Calculated properties

## CuMgAuO<sub>4</sub> (Imma, No. 74)
r²SCAN+U results
formation energy per atom: -1.07 eV/atom